Calculated properties

Within r²SCAN+rVV10, N,N'-dimethylacetamidine adsorbed on α-cristobalite SiO2(101) with 4.9 single silanols per nm² (non-dissociative adsorption, θ = 0.61 nm⁻²) (remark: at best metastable, as a reacted form is lower in r2SCAN+rVV10) is found to have a shortest H···N hydrogen-bond distance (surface O-H donor) of 1.43 Å and a largest change in C–N bond distance upon adsorption of -0.027 Å.

the elementary step cyclo[CH(O)CH2CHCHCHCH]* + O* -> cyclo[CH(O)CHCHCHCHCH]* + OH* on the Rh(111) surface was studied in optB88-vdW//rev-vdW-DF2 (remark: the same calculation in rev-vdW-DF2 missed its lab check; a lower path, on which other bonds change too, may exist), where its activation barrier from reactants adsorbed at infinite separation equals 1.29 eV.

Within r²SCAN + Boltzmann transport with a constant relaxation time, orthorhombic Sc3Ni4Ge4 (space group Immm) (r2SCAN-relaxed structure, a < b < c) (remark: this method missed its lab check on Hall coefficients for a constant mean free path) is found to have an ordinary low-field Hall coefficient RH for B ∥ a at 295 K (negative for electrons) of 3.06 ×10⁻¹⁰ m³/C, an ordinary low-field Hall coefficient RH for B ∥ b at 295 K (negative for electrons) of 2.26 ×10⁻¹⁰ m³/C, an ordinary part of the weak-field Hall coefficient at 295 K for H//c (RH < 0 if electron-like) of 1.53 ×10⁻¹⁰ m³/C and a low-field ordinary Hall constant at 295 K, averaged over field directions (positive if hole-like) of 2.28 ×10⁻¹⁰ m³/C.

the gas-phase dissociative ionization e⁻ + CH2FCH=CH2 → C2H3 + CH2F⁺ + 2 e⁻ (parent molecule: 3-fluoropropene) was studied in B2GP-PLYP-D3(BJ)//ωB97X-D3(BJ) (remark: this method's mean absolute error is over its lab check's limit), where its thermochemical onset at 0 K equals 13.28 eV.